formula	case	theory	remark	result
clean Si(001)-(2×1) surface	reaction AsH2C(CH3)3(g) → AsHC(CH3)3* + H* (dissociative adsorption) at the two atoms of one dimer (bare Si and bare Si), 2.36 nm² cell	rev-vdW-DF2//r²SCAN+rVV10	not checked against measurements	adsorption energy before reaction (negative if bound) -1.30 eV; reaction energy (from the separated reactants to the product) -2.38 eV
amorphous SiO2 with 4.1 OH per nm²	reaction O-H* + HfCl4 → O-HfCl3* + HCl (first ligand exchange), 1.45 nm² cell	HSE06-D3(BJ)//r²SCAN+rVV10	not checked against measurements; one patch of a glass that a learned potential made; the reference surface relaxed to a lower form	adsorption energy before reaction (negative if bound) -1.34 eV; reaction energy (from the separated reactants to the separated products) -0.58 eV; reaction energy (from the separated reactants to the adsorbed products, before desorption) -0.91 eV; desorption energy of the gaseous product 0.33 eV